First-principles data

formula  space group  case  functional  remark  result
LuYO3  P3m1  (11-20) surface, 3.6 Å film  DFT-PBE  -  average nearest-neighbor distance ⟨d_NN⟩ 2.086 Å; vertical distance between the film's topmost and bottommost nuclei 2.256 Å; shortest interatomic distance d_min 2.056 Å
PtCoO2 delafossite  -  (11-20) facet, 4.2 Å film  DFT-PBEsol  -  average nearest-neighbor distance ⟨d_NN⟩ 1.865 Å; vertical distance between the film's topmost and bottommost nuclei 2.781 Å; shortest interatomic distance d_min 1.827 Å
Co3Si  P63/mmc  (0001) surface, 7.8 Å film  DFT-PBEsol  -  average nearest-neighbor distance ⟨d_NN⟩ 2.380 Å; vertical distance between the film's topmost and bottommost nuclei 5.867 Å; shortest interatomic distance d_min 2.371 Å
KLuF4  R-3m  (11-20) surface, 7.8 Å film  DFT-PBEsol  -  average nearest-neighbor distance ⟨d_NN⟩ 2.210 Å; vertical distance between the film's topmost and bottommost nuclei 6.320 Å; shortest interatomic distance d_min 2.080 Å
rhombohedral PbTiCl6  R3  freestanding sheet, 1 layer  PBE+D3(BJ)  -  average nearest-neighbor distance ⟨d_NN⟩ 2.420 Å; thickness d from the bottommost to the topmost atom 2.773 Å; unit-cell edge length a 6.764 Å
orthorhombic W2Mo  Fmmm  (010) facet, 6.7 Å film  DFT-PBEsol  -  average nearest-neighbor distance ⟨d_NN⟩ 2.665 Å; vertical distance between the film's topmost and bottommost nuclei 4.304 Å; shortest interatomic distance d_min 2.664 Å
B2 MgSc  Pm-3m  (110) facet, 10.1 Å film  DFT (r2SCAN)  -  average nearest-neighbor distance ⟨d_NN⟩ 3.099 Å; vertical distance between the film's topmost and bottommost nuclei 8.106 Å; shortest interatomic distance d_min 3.071 Å
trigonal HgZnSe2  P3m1  (11-20) facet, 4.1 Å film  DFT-PBEsol  -  average nearest-neighbor distance ⟨d_NN⟩ 2.421 Å; vertical distance between the film's topmost and bottommost nuclei 2.719 Å; shortest interatomic distance d_min 2.370 Å
orthorhombic PbSi2Ge3  Imm2  (010) facet, 12.2 Å film  DFT-PBEsol  -  average nearest-neighbor distance ⟨d_NN⟩ 2.470 Å; vertical distance between the film's topmost and bottommost nuclei 11.50 Å; shortest interatomic distance d_min 2.390 Å
monoclinic WMo3S8  Cm  freestanding sheet, 2 layers  r2SCAN+D3(BJ)  -  average nearest-neighbor distance ⟨d_NN⟩ 2.400 Å; thickness d from the bottommost to the topmost atom 9.307 Å; average layer-to-layer distance 6.193 Å
monoclinic Pb6S5Se  C2/m  (100) facet, 12.8 Å film  DFT-PBE  -  average nearest-neighbor distance ⟨d_NN⟩ 2.777 Å; vertical distance between the film's topmost and bottommost nuclei 10.92 Å; shortest interatomic distance d_min 2.742 Å
CoSi2  -  slab cut parallel to the (110) plane, about 10 Å thick, with Ni for the outermost Co  DFT-PBEsol  -  average nearest-neighbor distance ⟨d_NN⟩ 2.295 Å; thickness d from the bottommost to the topmost atom 7.773 Å; distance from a substituent to the closest unsubstituted atom of the slab 2.274 Å
Ge2BiSb3Te8  Pm  sheet, 2 layers  rev-vdW-DF2  -  average nearest-neighbor distance ⟨d_NN⟩ 2.980 Å; thickness d from the bottommost to the topmost atom 25.09 Å; average layer-to-layer distance 13.94 Å
KCNS  Pbcm  (010) surface, 13.1 Å film  DFT (r2SCAN)  -  average nearest-neighbor distance ⟨d_NN⟩ 1.714 Å; vertical distance between the film's topmost and bottommost nuclei 12.09 Å; shortest interatomic distance d_min 1.174 Å
tetragonal Nb4CrN5  I4/mmm  (001) facet, 11.0 Å film  DFT-PBEsol  not the ground state  average nearest-neighbor distance ⟨d_NN⟩ 2.124 Å; vertical distance between the film's topmost and bottommost nuclei 9.040 Å; shortest interatomic distance d_min 2.054 Å
rhombohedral TlGaSeTe  R3m  freestanding sheet, 1 layer  PBE+D3(BJ)  -  average nearest-neighbor distance ⟨d_NN⟩ 2.656 Å; thickness d from the bottommost to the topmost atom 5.305 Å; unit-cell edge length a 4.063 Å
Zr2PtNi  P21/m  (010) surface, 4.2 Å film  DFT-PBE  -  average nearest-neighbor distance ⟨d_NN⟩ 2.511 Å; vertical distance between the film's topmost and bottommost nuclei 2.164 Å; shortest interatomic distance d_min 2.469 Å
WMoC2  P-3m1  (10-10) surface, 7.6 Å film  DFT-PBE  -  average nearest-neighbor distance ⟨d_NN⟩ 2.141 Å; vertical distance between the film's topmost and bottommost nuclei 6.246 Å; shortest interatomic distance d_min 2.099 Å
zinc-blende GaBi  F-43m  (110) surface, 11.2 Å film  DFT-PBEsol  -  average nearest-neighbor distance ⟨d_NN⟩ 2.727 Å; vertical distance between the film's topmost and bottommost nuclei 9.470 Å; shortest interatomic distance d_min 2.707 Å
orthorhombic K4HfCS6  Imm2  (010) facet, 17.0 Å film  DFT (r2SCAN)  -  average nearest-neighbor distance ⟨d_NN⟩ 2.377 Å; vertical distance between the film's topmost and bottommost nuclei 15.56 Å; shortest interatomic distance d_min 1.704 Å
Au3Bi  Pmmn  (100) surface, 9.3 Å film  DFT-PBE  -  average nearest-neighbor distance ⟨d_NN⟩ 2.842 Å; vertical distance between the film's topmost and bottommost nuclei 6.912 Å; shortest interatomic distance d_min 2.779 Å
3R-WS2  R3m  sheet, 2 layers  r2SCAN+D3(BJ)  -  average nearest-neighbor distance ⟨d_NN⟩ 2.406 Å; thickness d from the bottommost to the topmost atom 9.346 Å; average layer-to-layer distance 6.223 Å
trigonal HfWC  P3m1  (11-20) facet, 7.7 Å film  DFT-PBEsol  -  average nearest-neighbor distance ⟨d_NN⟩ 2.099 Å; vertical distance between the film's topmost and bottommost nuclei 6.275 Å; shortest interatomic distance d_min 1.997 Å
γ-TeO2  P2_12_12_1  (010) facet, 5.1 Å film  DFT-PBE  -  average nearest-neighbor distance ⟨d_NN⟩ 1.870 Å; vertical distance between the film's topmost and bottommost nuclei 4.320 Å; shortest interatomic distance d_min 1.807 Å